{"compound": "SnBi₂Se₂Te₂", "space_group": "No. 160", "method": "rVV10", "lowest optical phonon at the zone centre (negative if imaginary) [cm⁻¹]": 29.41}
{"compound": "MnCu2Ga", "space_group": "Fm-3m", "method": "HSE06 hybrid DFT", "lowest optical phonon at the zone centre (negative if imaginary) [cm⁻¹]": 133.8}
{"compound": "ordered Zr₀.₅Ti₁.₅N", "space_group": "No. 74", "system": "under 2 GPa", "method": "DFT (PBEsol)", "lowest optical phonon at the zone centre (negative if imaginary) [cm⁻¹]": 68.22}
{"compound": "MgPb₃Sn₂Se₆", "space_group": "No. 156", "system": "[112̄0]–[11̄00] shear strain: +1.8%", "method": "PET-OMAD-S (machine-learned potential)", "lowest optical phonon at the zone centre (negative if imaginary) [cm⁻¹]": 27.95}
{"compound": "Sr₂Y₂O₅", "space_group": "No. 12", "system": "lattice parameters set to Sr₂Sc₂O₅ values", "method": "HSE06 hybrid DFT", "lowest optical phonon at the zone centre (negative if imaginary) [cm⁻¹]": -132.3}
{"compound": "Al₃BP₃Sb", "space_group": "No. 156", "method": "r2SCAN meta-GGA", "lowest optical phonon at the zone centre (negative if imaginary) [cm⁻¹]": 52.17}
{"compound": "α-WP₂", "system": "-1.5% [100] uniaxial strain", "method": "r2SCAN meta-GGA", "lowest optical phonon at the zone centre (negative if imaginary) [cm⁻¹]": 138.9}
{"compound": "Hf₂TiSe₃S₃", "space_group": "No. 1", "system": "under 4.5 GPa", "method": "r2SCAN+D3(BJ)", "lowest optical phonon at the zone centre (negative if imaginary) [cm⁻¹]": 63.36}
{"compound": "Co₄N", "space_group": "No. 221", "system": "-1% [111] uniaxial strain", "method": "DFT (PBEsol)", "lowest optical phonon at the zone centre (negative if imaginary) [cm⁻¹]": 106.3}
{"compound": "Mg₂Zn₂SSe₃", "space_group": "No. 160", "system": "lattice parameters set to Cd₂Zn₂SSe₃ values", "method": "r2SCAN meta-GGA", "lowest optical phonon at the zone centre (negative if imaginary) [cm⁻¹]": 45.24}
{"compound": "MgAgSe₂O₆", "space_group": "No. 12", "system": "+2.4% [100] uniaxial strain", "method": "SevenNet-l3i5 (machine-learned potential)", "lowest optical phonon at the zone centre (negative if imaginary) [cm⁻¹]": 76.57}
{"compound": "SrCaBi₂O₆", "space_group": "No. 146", "system": "(101̄0) in-plane biaxial strain of -2.25%", "method": "r2SCAN meta-GGA", "lowest optical phonon at the zone centre (negative if imaginary) [cm⁻¹]": 82.69, "mean electronic relative permittivity": 4.592, "long-wavelength refractive index (mean over directions)": 2.143}
{"compound": "BaAu₂Sn₂", "space_group": "No. 11", "method": "PET-OMat-S (machine-learned potential)", "lowest optical phonon at the zone centre (negative if imaginary) [cm⁻¹]": 23.99}
{"compound": "SbAsV₂O₈", "space_group": "No. 3", "method": "DFT (PBEsol)", "lowest optical phonon at the zone centre (negative if imaginary) [cm⁻¹]": -165.1, "mean electronic relative permittivity": 4.619, "long-wavelength refractive index (mean over directions)": 2.149}
{"compound": "In2TeS", "space_group": "Pmn21", "method": "DFT (PBEsol)", "lowest optical phonon at the zone centre (negative if imaginary) [cm⁻¹]": 31.72}
{"compound": "W₂AlC", "space_group": "No. 194", "system": "(101̄0) in-plane biaxial strain of -1.5%", "method": "HSE06 hybrid DFT", "lowest optical phonon at the zone centre (negative if imaginary) [cm⁻¹]": 60.41}